{"formula": "CrCu₂S₄", "sg": "P-42m, #111", "case": "ultrathin sheet, 3 layers thick", "xc": "rVV10", "theoretical band gap [eV]": 0.26}
{"formula": "FeN4", "sg": "P-1", "case": "(110) surface, 5.3 Å film", "xc": "MVS", "theoretical band gap [eV]": 0.00}
{"formula": "ordered CdSiP₁.₅As₀.₅", "sg": "C2, #5", "xc": "r2SCAN", "theoretical band gap [eV]": 1.54}
{"formula": "Mg3RhGa2", "sg": "Immm", "xc": "r2SCAN", "theoretical band gap [eV]": 0.00}